Calculated properties

S5Sc6 (110) [#12], 15.5 Å film / r²SCAN / surface energy σ 1.22 J/m^2
GeMgMn (100) [#129], 7.7 Å film / r2SCAN+rVV10 (remark: doubtful: it includes the strain energy of another functional's geometry) / surface energy σ 1.44 J/m^2
AuLa8Zn2 (110) [#12], 10.0 Å film / PET-OMAD-S (machine-learned potential) / surface energy σ 0.76 J/m^2
CoFePt2 (010) [#8], 5.4 Å film / r²SCAN (remark: doubtful: it includes the strain energy of another functional's geometry) / surface energy σ 2.07 J/m^2
SrRuSb2 [P4/nmm], (100) surface, 6.5 Å film / r²SCAN / surface energy σ 0.99 J/m^2
KO3Tc (001) [#11], 13.0 Å film / GGA-PBEsol / surface energy σ 0.13 J/m^2
CdO2Zn (100) [#33], 14.7 Å film / optPBE-vdW (remark: doubtful: it includes the strain energy of another functional's geometry) / surface energy σ 0.99 J/m^2
Mg2SSe (010) [#59], 16.0 Å film / SCAN (remark: doubtful: it includes the strain energy of another functional's geometry) / surface energy σ 0.44 J/m^2
AgBa4In (101) [#123], 15.9 Å film / PET-OMat-S (machine-learned potential) / surface energy σ 0.33 J/m^2
Ag2CaF8Zn (010) [#12], 10.3 Å film / PET-MAD-S 1.6 (machine-learned potential) / surface energy σ 0.41 J/m^2
AuCaPtSr (110) [#216], 7.6 Å film / LDA (remark: doubtful: it includes the strain energy of another functional's geometry) / surface energy σ 0.79 J/m^2
TaIr [P4/mmm], (110) surface, 10.1 Å film / mBEEF (remark: doubtful: it includes the strain energy of another functional's geometry) / surface energy σ 3.20 J/m^2